Q: What does PBEsol give for PbSnSSe (R3m)?
A: The formation energy from the elements is -0.49 eV per atom.

Q: What does MACE-MPA-0 (machine-learned potential) give for a sheet of WTiTeSe3?
A: The formation energy from the elements is -0.70 eV per atom.

Task: estimate the r²SCAN result for ZrGe (Fm-3m) (remark: doubtful: it includes the strain energy of another functional's geometry).
Answer: formation energy from the elements -0.86 eV per atom

Q: What does r²SCAN give for SnSi2Ge3 (P3m1)?
A: The formation energy from the elements is 0.08 eV per atom.

Task: estimate the PBE result for BaSrZr2O6 (Amm2).
Answer: formation energy from the elements -3.28 eV per atom

Q: What does MACE-MPA-0+D3(BJ) (machine-learned potential) give for ordered Sc3Ta0.5Nb0.5O7 (C2)?
A: The formation energy from the elements is -3.43 eV per atom.

Task: estimate the PBEsol result for AgBiSCl2 (Cmcm).
Answer: formation energy from the elements -0.66 eV per atom

Q: What does LDA give for Ga3N2As (Imm2) (remark: doubtful: it includes the strain energy of another functional's geometry)?
A: The formation energy from the elements is -0.52 eV per atom.

Q: What does PET-OMat-S (machine-learned potential) give for Fe2P-type palladium silicide?
A: The formation energy from the elements is -0.69 eV per atom.
Experimentally, it has a formation enthalpy of -240 kJ/mol (298 K).

Q: What does vdW-DF-C09 give for Y2ScAlO6 (R-3)?
A: The formation energy from the elements is -3.73 eV per atom.

Q: What does PBEsol give for AgIn (C2/m)?
A: The formation energy from the elements is 0.00 eV per atom.

Q: What does PBE give for AuIn2Sn2 (Aea2) (remark: doubtful: it includes the strain energy of another functional's geometry)?
A: The formation energy from the elements is -0.08 eV per atom.